DFT results

Task: estimate the r²SCAN with spin–orbit coupling result for holes in HgCdS2 (No. 31) (remark: The undoped crystal's own electrons and holes change the coefficient by 10 μV/K or more up to 10¹⁸ per cm³ at 600 K and up to 10¹⁹ at 900 K, and the second set's often at heavier doping and lower temperature too. Those values, of which some even have their sign reversed, hang on the gap, and on giving electrons and holes the same relaxation time. r2SCAN usually makes a gap too narrow. HSE06 gives these bands a gap of 1.25 eV).
Answer: maximum PF/τ at 300 K 8.9 ×10¹⁰ W/(m K² s), maximum PF/τ at 600 K 27 ×10¹⁰ W/(m K² s) and maximum PF/τ at 900 K 47 ×10¹⁰ W/(m K² s)

Q: What does r²SCAN+U and HSE06 give for MgSc2VO6 (No. 1)?
A: The high-frequency dielectric constant is 4.30, the ε_ionic is 14.9, the n is 2.07, the linear birefringence is 0.097, the reflectance R (hν < E_g) is 0.122 and the electronic part of the polarisability (α_el) is 13.5 Å³ per formula unit.